DFT results

Ba3 Pt1 Te2 [Immm, #71]; DFT-r2SCAN; high-frequency relative permittivity: 6.42
zinc-blende gallium antimonide [F-43m, #216]; DFT-r2SCAN; high-frequency relative permittivity: 15.63; lowest optical phonon frequency at Γ: 223 cm⁻¹; highest zone-centre phonon wavenumber with the longitudinal-optical (LO) correction: 232 cm⁻¹; Pekar factor 1/ε$_{∞}$ − 1/ε_0: 0.0044; vs measured: electronic permittivity = 14.44 (zincblende, 4 K, infrared reflectivity)